At the revPBE level, a Hf_Ta center in TaMnFe₄ [P6₃mc, #186] (25% Hf) shows a density of states within about 0.4 eV of the Fermi energy of 0.974 states/eV per atom, a degree of spin polarisation around EF of 4.03 %, a net spin magnetization integrated over the cell of 37.84 μ_B and a maximum atom-resolved spin moment of 3.238 μ_B.
At the SevenNet-0 (machine-learned potential) level, a Pt_Co center in Nb₂MnCoSb₂ [R3m, #160] (1 in 4) shows an energy of substitution of -0.30 eV.
According to PBEsol, Nb₂W₂Al₁₁Zn [Cm, #8] (close pair) has a density of states within about 0.4 eV of the Fermi energy of 0.280 states/eV per atom and a defect pairing energy (negative when pairing is favourable) of 0.152 eV.
According to PBE, HfNbC₂ [P4/mmm, #123] has a heat of formation of -0.82 eV per atom.
At the PBE0@PBE level, beta-Si₃N₄ (0001) (5.9 Å film) shows an E_vac − E_CBM of 3.05 eV. When Si3N4 (amorphous) is measured, the electron affinity is 2.1 eV.
According to PET-OMat-S (machine-learned potential), Mn₉Cu₃C₂N [P-3m1, #164] has a bulk modulus B0 of 76 GPa.
At the PBEsol level, a Va_Sb⁰ center (6-fold site) in a sheet of Sb₂STe₂ (35-atom cell, from the pure elements) shows a defect formation enthalpy ΔHf of 1.60 eV.
According to PET-OMat-S (machine-learned potential), Mg₃ZnSn₂Ge₂N₈ [P1, #1] has a heat of formation of -0.41 eV per atom.
At the PBEsol level, orthorhombic PtSi (010) [Pnma, #62] (9.1 Å film) shows a work function φ of 4.97 eV. When PtSi (Pnma) is measured, the work function is 4.97 eV.
According to r2SCAN, Pb substituting for Ga (site 1 of 3) in InGa3N4 [P3m1] (1 in 12) (remark: doubtful: it includes the strain energy of another functional's geometry) has an energy of substitution of 3.90 eV.
At the r2SCAN level, a two-dimensional crystal of W₂S₃Se [Cm, #8] (2 layers) shows a calculated direct band gap of 1.600 eV.
At the PBEsol level, a Si_Al center in Ta₃W₃Al₂ [R32, #155] (25% Si) shows a lattice parameter a of 7.124 Å, a c of 8.708 Å, a ⟨dNN⟩ (dopant site, 12-fold coordination) of 2.797 Å and a ΔV_atom/V_atom of -1.023 %.